[TASK] La2Au2Ga (space group P4/mbm), (100) surface, 3.9 Å film: work function φ = 3.0 eV